r²SCAN gives Zn₃SeS₂ (space group Cc) a modulus of rigidity of 34 GPa and a Young's modulus of 88 GPa.